Computed values

Crystal & Theory & Interatomic distance from zinc to the fluorine atom of the leaving ligand in the reactant [Å] & Total Mayer-Wiberg bond order to the leaving ligand & Relaxed force constant of the bond that breaks [N/m] & Atoms-in-molecules (AIM) charge on the leaving ligand in the reactant [e] & Unrelaxed electronic dissociation energy [kJ mol⁻¹] \\
\hline
gas-phase reaction ZnF → Zn + F & PBE0-D3(BJ) & 1.776 & 0.37 & 321 & -0.71 & 287 \\